Crystal; Case; Theory; Remark; Result
reaction Ir(C2H4)2(acac)* → Ir(CH3C(O)CC(CH3)O)(C2H4)2* + H* on Ir(111) precovered with 2.5 acac per nm²; 1.61 nm² cell, acac: acetylacetonate; rev-vdW-DF2; "this method missed its lab check on clean surfaces' barriers; the barrier may be far too high, as the path may not begin at the reactant's lowest pose"; activation barrier from the adsorbed reactant 1.20 eV
the reaction Ru(EtCp)2* → Ru(cyclo[C(CHCH3)CHCHCHCH])(EtCp)* + H* on Al-terminated RuAl(100) precovered with 14.9 Al per nm²; 1.61 nm² cell; optB88-vdW//rev-vdW-DF2; "the same calculation in rev-vdW-DF2 missed its lab check on clean surfaces' barriers; the barrier may be too high, as the path starts above the reactants' lowest state; the layer is metastable; only an estimate, as no saddle converged"; "activation barrier from the adsorbed reactant 1.95 eV; energy of the transition state relative to the gas-phase reactant 0.83 eV; energy of the transition state less that on the clean surface, both relative to the gas 0.44 eV"
reaction Rh(MeCp)(chd)* → Rh(cyclo[CH2CHCHCHCHCH])(MeCp)* + H* on Rh(211); chd: 1,3-cyclohexadiene; optB88-vdW//rev-vdW-DF2; "the same calculation in rev-vdW-DF2 missed its lab check; an adsorbate's ring lies on the surface, and has nearly left its metal; DFT didn't follow the whole path"; activation barrier from the adsorbed reactant 0.06 eV
reaction AlCl3* → AlCl2* + Cl* on Al/Sc-terminated Al3Sc(111) precovered with 2.5 (MeCp) per nm²; supercell area of 2.03 nm²; RPBE//rev-vdW-DF2; "the surface itself rearranges; the layer rearranges into a higher form than its reference, and a lower one may exist; an adsorbed state may be short-lived; it may split as it lands; the saddle has no imaginary mode on a rigid slab; may include a further rebuilding of the surface; the reactant is unbound in this method, so this means little"; activation barrier from the adsorbed reactant 0.11 eV